r2SCAN gives a (10-10)-oriented surface of hexagonal Y6GaSb2 (yttrium gallium antimonide) [P-62m] (21.2-Å-thick slab) a work function of 3.15 eV.